At the HSE06-D3(BJ) on r2SCAN+rVV10 geometries level, one Ne atom on free-standing pristine monolayer 1H-MoTe2 (at the transition state for passing through) shows a calculated gap between the highest occupied and lowest unoccupied states at Γ for a sheet supercell of 63 atoms of 1.16 eV. At the HSE06-D3(BJ) on r2SCAN+rVV10 geometries level, one O2 molecule on free-standing 1L 1H-MoS2 with a closest-spaced pair of S vacancies, one in the upper and one in the lower face (dissociated and chemisorbed) (remark: one such state, which may not be the lowest) shows a calculated gap between the highest occupied and lowest unoccupied states at Γ for a sheet supercell of 79 atoms of 2.07 eV.